## oxygen vacancy with added hydrogen near the interface between Si$_4$O$_5$N$_2$ and (001) silicon, 0.6 Å into the amorphous Si4O5N2 from interface 1
r2SCAN results
remark: one site in one model; this method missed its lab check
d(Si-H), q = 0: 1.471 Å
harmonic Si-H stretch wavenumber, charge state 0: 2260 cm^-1
anharmonically corrected Si-H stretching frequency, q = 0: 2182 cm^-1
harmonic ν̃(Si–D) for defect charge 0: 1626 cm^-1
anharmonic Si-deuterium stretching vibrational frequency in the 0 charge state: 1586 cm^-1